r2SCAN+D3(BJ) gives Ga2AlBP3Sb (P3m1) a density of states N(E) averaged over approximately E_F ± 0.2 eV of 0.131 states/eV per atom. r2SCAN meta-GGA gives Ge3Se4 (C2/m) (+0.8% biaxial strain in the (010) plane) a density of states N(E) averaged over approximately E_F ± 0.2 eV of 0.345 states/eV per atom, an energy difference ΔE with respect to the unstrained lattice of 0.755 meV/atom and a half-trace of the in-plane stress tensor (compression negative) of 0.751 GPa. DFT-LDA predicts that HfFeIr2Co2Ga2 (P-4m2) has a density of states N(E) averaged over approximately E_F ± 0.2 eV of 0.472 states/eV per atom, a DOS spin polarization near E_F of -37.80 %, a largest local magnetic moment (spin contribution) of 2.565 μB, a magnetocrystalline anisotropy energy (MAE, easy axis positive) of -0.067 meV/atom, a uniaxial magnetocrystalline anisotropy constant K_u (positive for easy axis) of -0.823 MJ/m³ and an orbital magnetic moment of the most magnetic element of 0.088 μB. TPSS predicts that ordered In0.5Al0.5Te (R3m) has a density of states N(E) averaged over approximately E_F ± 0.2 eV of 0.213 states/eV per atom, a mean Fermi speed of 5.696 10⁵ m/s and an energy difference ΔE with respect to the I4/mcm phase of 86.90 meV/atom. DFT (PBEsol) gives Zr2Nb2Ge3 (C2/m) (+1.5% biaxial strain in the (001) plane) a density of states N(E) averaged over approximately E_F ± 0.2 eV of 0.451 states/eV per atom, an energy difference ΔE with respect to the unstrained lattice of 6.157 meV/atom and a half-trace of the in-plane stress tensor (compression negative) of 3.533 GPa. DFT (PBEsol) gives LiAl2 (Fm-3m) a density of states N(E) averaged over approximately E_F ± 0.2 eV of 0.370 states/eV per atom, a mean Fermi speed of 11.00 10⁵ m/s, a shear modulus (VRH average) of 16.47 GPa, a Young's modulus E in the Hill approximation of 44.20 GPa, an elastic constant C11 of 62.63 GPa and an elastic constant C12 of 38.66 GPa. r2SCAN-L predicts that Mg3PdGa2Al3 (P-62m) (remark: doubtful) has a density of states N(E) averaged over approximately E_F ± 0.2 eV of 0.356 states/eV per atom. r2SCAN meta-GGA gives HfTa2Ge2 (P4/mbm) a density of states N(E) averaged over approximately E_F ± 0.2 eV of 0.226 states/eV per atom. r2SCAN+SOC predicts that BaSrNi2Zn2Ge4 (C222) has a density of states N(E) averaged over approximately E_F ± 0.2 eV of 0.473 states/eV per atom. mBEEF predicts that zirconium ditelluride (P6_3mc) has a density of states N(E) averaged over approximately E_F ± 0.2 eV of 0.250 states/eV per atom. WC predicts that ordered Nb0.75Ta0.25Co (P4/mmm) has a density of states N(E) averaged over approximately E_F ± 0.2 eV of 0.869 states/eV per atom and a largest local magnetic moment (spin contribution) of 1.363 μB. BEEF-vdW gives Ni3Sn4 (P-3m1) (remark: doubtful: the average over energy may be far from the value at the Fermi level itself, and can even change the other way) a density of states N(E) averaged over approximately E_F ± 0.2 eV of 0.486 states/eV per atom. HSE06 hybrid DFT gives Mo3Fe (Pm-3n) a density of states N(E) averaged over approximately E_F ± 0.2 eV of 0.555 states/eV per atom, a shear modulus (VRH average) of 102.6 GPa, a Young's modulus E in the Hill approximation of 269.9 GPa, an elastic constant C11 of 497.0 GPa, an elastic constant C12 of 117.1 GPa and an elastic constant C44 of 66.18 GPa. r2SCAN meta-GGA gives MnP-type palladium monogermanide (-1.2% biaxial strain in the (001) plane) a density of states N(E) averaged over approximately E_F ± 0.2 eV of 0.247 states/eV per atom, an energy difference ΔE with respect to the unstrained lattice of 2.923 meV/atom and a half-trace of the in-plane stress tensor (compression negative) of -2.306 GPa. HSEsol gives RuNi2Cu3 (Pm) (+1% biaxial strain in the (010) plane) a density of states N(E) averaged over approximately E_F ± 0.2 eV of 0.494 states/eV per atom. DFT (PBEsol) gives Cr3BP (Cmcm) (on the lattice of Cr3CP) a density of states N(E) averaged over approximately E_F ± 0.2 eV of 1.060 states/eV per atom. DFT (PBEsol) gives CrCo2Ge (P4/mmm) (+1.6% biaxial strain in the (110) plane) a density of states N(E) averaged over approximately E_F ± 0.2 eV of 0.531 states/eV per atom, a mean Fermi speed of 2.250 10⁵ m/s, a DOS spin polarization near E_F of 85.02 %, a largest local magnetic moment (spin contribution) of 1.962 μB, an energy difference ΔE with respect to the unstrained lattice of 4.581 meV/atom and a half-trace of the in-plane stress tensor (compression negative) of 4.137 GPa. DFT (PBEsol) gives lanthanum antimonide (P4/mmm) (remark: doubtful) a density of states N(E) averaged over approximately E_F ± 0.2 eV of 0.482 states/eV per atom and a mean Fermi speed of 3.803 10⁵ m/s. revTPSS gives TiCr5Ga2 (P-4m2) a density of states N(E) averaged over approximately E_F ± 0.2 eV of 0.757 states/eV per atom. DFT-LDA gives Ta4N5 (I4/m) (-3% biaxial strain in the (100) plane, other dimensions held) a density of states N(E) averaged over approximately E_F ± 0.2 eV of 0.169 states/eV per atom. DFT (PBEsol) predicts that Ca6In2O (Fm-3m) has a density of states N(E) averaged over approximately E_F ± 0.2 eV of 1.069 states/eV per atom. r2SCAN meta-GGA gives PdFe4 (C2/m) (on the lattice of PdNi4) a density of states N(E) averaged over approximately E_F ± 0.2 eV of 0.743 states/eV per atom, a DOS spin polarization near E_F of -67.43 % and a largest local magnetic moment (spin contribution) of 2.827 μB. DFT (PBEsol) predicts that MnFe2Ni (P4/mmm) (remark: doubtful) has a density of states N(E) averaged over approximately E_F ± 0.2 eV of 1.081 states/eV per atom, a mean Fermi speed of 3.068 10⁵ m/s, a DOS spin polarization near E_F of 8.81 %, a largest local magnetic moment (spin contribution) of 1.813 μB, a magnetocrystalline anisotropy energy (MAE, easy axis positive) of 0.107 meV/atom and a uniaxial magnetocrystalline anisotropy constant K_u (positive for easy axis) of 1.641 MJ/m³. r2SCAN meta-GGA gives Hf5MoCo4 (P4/mmm) (+4.5% shear strain between [100] and [001]) a density of states N(E) averaged over approximately E_F ± 0.2 eV of 0.576 states/eV per atom, a DOS spin polarization near E_F of 31.41 %, a largest local magnetic moment (spin contribution) of 1.414 μB, an energy difference ΔE with respect to the unstrained lattice of 7.804 meV/atom and a shearing stress of 3.352 GPa.